Simulation summary

At the r²SCAN+rVV10 level, rhombohedral Zr<sub>3</sub>TiSe<sub>8</sub> (space group R-3m) shows a bulk modulus K of 33 GPa.
At the r²SCAN+rVV10 level, KCuPu2Cl8 (space group P-1) shows an effective electron mass at 10° to the [101] direction of 9.7 mₑ and an effective mass of electrons at an angle of 20° to the crystallographic a axis of 12 mₑ.
At the r²SCAN level, tetragonal Dy<sub>5</sub>Ga<sub>3</sub> (space group I4/mcm) shows a ⟨q<sub>Bader</sub>⟩(Dy) of 1.20 e and a ⟨q<sub>Bader</sub>⟩(Ga) of -2.00 e.
At the r²SCAN level, Ti4VSiSb2 (space group I4/mcm) shows a ⟨q<sub>Bader</sub>⟩(Ti) of 1.08 e, a ⟨q<sub>Bader</sub>⟩(V) of 0.53 e, a ⟨q<sub>Bader</sub>⟩(Si) of -1.63 e and a ⟨q<sub>Bader</sub>⟩(Sb) of -1.62 e.
According to r²SCAN, Sr8In2Ga (space group C2/m) has a 4d-projected local density of states at the Fermi level per eV per strontium atom of 0.26, a 5s-projected local density of states at the Fermi level per eV per indium atom of 0.008, a 5p-projected local density of states at the Fermi level per eV per indium atom of 0.18, a 4s-projected local density of states at the Fermi level per eV per gallium atom of 0.008 and a 4p-projected local density of states at the Fermi level per eV per gallium atom of 0.22.
According to r²SCAN, NaYSiS4 (space group P21) has a cell volume per atom of 22.6 Å³/atom.
At the r²SCAN level, tetragonal Sr<sub>3</sub>YMg<sub>4</sub> (space group P4/mmm) shows a L* of 77, an a* coordinate in CIELAB color space of -1, a yellowness (b*) of -2 and a C* of 2.
At the r²SCAN level, hexagonal U<sub>2</sub>Ga<sub>3</sub>Al (space group P6<sub>3</sub>/mmc) shows a shortest U–U bond length of 2.60 angstrom, a shortest Ga–Ga bond length of 2.67 angstrom and a minimum Ga–Al interatomic distance of 2.69 angstrom.
According to r²SCAN+rVV10, monoclinic Cs<sub>2</sub>Rb<sub>3</sub>SrBr<sub>6</sub> (space group C2/m) has a cell volume per atom of 43.0 Å³/atom.
At the r²SCAN level, orthorhombic Ca<sub>3</sub>Mg<sub>2</sub>In<sub>9</sub> (space group Immm) shows a ⟨q<sub>Bader</sub>⟩(Ca) of 1.37 e, a ⟨q<sub>Bader</sub>⟩(Mg) of 1.42 e and a ⟨q<sub>Bader</sub>⟩(In) of -0.77 e.
According to r²SCAN, Sr3LaIn4 (space group P4/mmm) has a minimum La–In interatomic distance of 3.43 angstrom and a minimum Sr–In interatomic distance of 3.50 angstrom.
At the r²SCAN level, monoclinic LiTeF<sub>5</sub> (space group Cc) shows a ΔE<sub>hull</sub> of 7 meV/atom, a cohesive energy of the solid of 3.69 eV atom⁻¹, a volumetric mass density of 3.65 g cm⁻³ and a SOC-corrected formation energy of -2.507 eV atom⁻¹.